{"formula": "rutile germanium dioxide", "sg": "P4₂/mnm", "case": "aluminum replacing germanium adjacent to nitrogen replacing oxygen (AlGe–NO), charge +4, C1 symmetry", "xc": "r²SCAN", "remark": "the defect has a further local mode, which wasn't calculated; further local modes may be missing", "average N–O bond length over 2 bonds to the defect N [angstrom]": 1.269, "average Al–O bond length over 3 bonds to the defect Al [angstrom]": 1.731, "total magnetic moment (spin contribution) [μ_B]": 0}